First-principles data

Within HSE06-D3(BJ)//r²SCAN+rVV10, an inhibitor layer of 1,3-dimethylimidazol-2-ylidene (bound by IMe → IMe*) on amorphous Al2O3 with 7.2 OH per nm² (1.11 nm² cell) (remark: r2SCAN+rVV10 missed its lab check on layers' densities and losses; one more molecule would fit; one patch of a glass that a learned potential made; the slab has a lower form) is found to have a saturation coverage, until sites run out or further molecules gain over 0.5 eV less than the first of 0.9 molecules per nm².

Within optB88-vdW//r²SCAN+rVV10, an inhibitor layer of 1-octanethiol (bound by OctSH → C8H17S* + ½ H2) on clean tungsten (110) surface (1.48 nm² supercell) (remark: r2SCAN+rVV10 missed its lab check on layers' densities and losses) is found to have a saturation coverage, until sites run out or further molecules gain over 2.0 eV less than the first of 6.1 molecules per nm².

Within optB88-vdW//r²SCAN+rVV10, an inhibitor layer of acetic acid (bound by AcOH → C2H3O* + O* + ½ H2) on clean molybdenum (110) surface (1.54 nm² supercell) (remark: r2SCAN+rVV10 missed its lab check on layers' densities and losses; the first product reacted further) is found to have a saturation coverage, until sites run out or further molecules gain over 1.7 eV less than the first of 3.9 molecules per nm².

Within r²SCAN+rVV10, an inhibitor layer of benzotriazole (bound by benzotriazole + NH2* → C6H4N3* + NH3) on amorphous Si3N4 with 4.3 NH2 and 4.3 NH per nm² (1.16 nm² cell) (remark: this method missed its lab check on layers' densities and losses; one patch of a glass that a learned potential made; the slab has a lower form) is found to have a saturation coverage, until sites run out or further molecules gain over 0.6 eV less than the first of 3.4 molecules per nm².

Within r²SCAN+rVV10, an inhibitor layer of (dimethylamino)trimethylsilane (bound by SiMe3(NMe2) + H* → SiC3H9* + C2H7N) on amorphous SiO2 film surface with an areal OH density of 4.1/nm² (1.45 nm² supercell) (remark: this method missed its lab check on layers' densities and losses; one patch of a glass that a learned potential made; the slab has a lower form) is found to have a saturation coverage, until sites run out or further molecules gain over 0.5 eV less than the first of 2.8 molecules per nm².

Within optB88-vdW//r²SCAN+rVV10, an inhibitor layer of acetone (bound by acetone → C3H5O* + ½ H2) on clean copper (111) surface (1.48 nm² supercell) (remark: r2SCAN+rVV10 missed its lab check on layers' densities and losses; the full layer is unfavourable at 200 °C and 100 Pa) is found to have a saturation coverage, until sites run out or further molecules gain over 0.5 eV less than the first of 4.7 molecules per nm².

Within ωB97M-V//r²SCAN+rVV10, an inhibitor layer of acetic acid (bound by AcOH + OH* → C2H3O2* + H2O) on amorphous TiO2 film surface with an areal OH density of 4.1/nm² (1.46 nm² supercell) (remark: r2SCAN+rVV10 missed its lab check on layers' densities and losses; one patch of a glass that a learned potential made) is found to have a saturation coverage, until sites run out or further molecules gain over 1.0 eV less than the first of 4.1 molecules per nm².

An inhibitor layer of acetic acid (bound by AcOH + OH* → C2H3O2* + H2O) on a-MoO3 with 4.1 OH/nm² (Mo native oxide model) (1.46 nm² supercell) was studied in optB88-vdW//r²SCAN+rVV10 (remark: r2SCAN+rVV10 missed its lab check on layers' densities and losses; one patch of a glass that a learned potential made; the full layer is unfavourable at 200 °C and 100 Pa), where its saturation coverage, until sites run out or further molecules gain over 0.6 eV less than the first equals 3.4 molecules per nm².

An inhibitor layer of (dimethylamino)trimethylsilane (bound by SiMe3(NMe2) → SiC3H9* + C2H6N*) on bare a-HfO2 (1.19 nm² supercell) was studied in HSE06-D3(BJ)//r²SCAN+rVV10 (remark: r2SCAN+rVV10 missed its lab check on layers' densities and losses; one more molecule would fit; one patch of a glass that a learned potential made; sensitive to the site), where its saturation coverage, until sites run out or further molecules gain over 0.8 eV less than the first equals 0.8 molecules per nm².

Within RPBE//r²SCAN+rVV10, an inhibitor layer of butanethiol (bound by BuSH → C4H9S* + ½ H2) on clean TiN (100) facet (1.78 nm² supercell) (remark: r2SCAN+rVV10 missed its lab check on layers' densities and losses; its electronic state is in doubt) is found to have a saturation coverage, until sites run out or further molecules gain over 0.7 eV less than the first of 4.5 molecules per nm².

Within RPBE//r²SCAN+rVV10, an inhibitor layer of 1,2,4-triazole (bound by triazole → C2H3N3*) on clean ruthenium (0001) surface (1.57 nm² supercell) (remark: r2SCAN+rVV10 missed its lab check on layers' densities and losses) is found to have a saturation coverage, until sites run out or further molecules gain over 1.6 eV less than the first of 4.4 molecules per nm².

Within RPBE//r²SCAN+rVV10, an inhibitor layer of ethanol (bound by EtOH → C2H5O* + ½ H2) on clean cobalt (0001) surface (1.47 nm² supercell) (remark: r2SCAN+rVV10 missed its lab check on layers' densities and losses) is found to have a saturation coverage, until sites run out or further molecules gain over 0.5 eV less than the first of 4.1 molecules per nm².

An inhibitor layer of aniline (bound by aniline + OH* → C6H6N* + H2O) on amorphous InGaZnO4 film surface with an areal OH density of 6.9/nm² (1.16 nm² supercell) was studied in r²SCAN+rVV10 (remark: this method missed its lab check on layers' densities and losses; one patch of a glass that a learned potential made; sensitive to the site; the slab has a lower form), where its saturation coverage, until sites run out or further molecules gain over 0.7 eV less than the first equals 4.3 molecules per nm².

Within optB88-vdW//r²SCAN+rVV10, an inhibitor layer of ethanol (bound by EtOH + OH* → C2H5O* + H2O) on hydroxylated m-ZrO2(-111) with 4.5 bridging OH/nm² (1.33 nm² supercell) (remark: r2SCAN+rVV10 missed its lab check on layers' densities and losses) is found to have a saturation coverage, until sites run out or further molecules gain over 0.8 eV less than the first of 4.5 molecules per nm².

Within RPBE//r²SCAN+rVV10, an inhibitor layer of bis(dimethylamino)dimethylsilane (bound by SiMe2(NMe2)2 → SiC4H12N* + C2H6N*) on bare TiSi2 (C54) (001) (1.57 nm² supercell) (remark: r2SCAN+rVV10 missed its lab check on layers' densities and losses; the slab has a lower form) is found to have a saturation coverage, until sites run out or further molecules gain over 0.6 eV less than the first of 1.3 molecules per nm².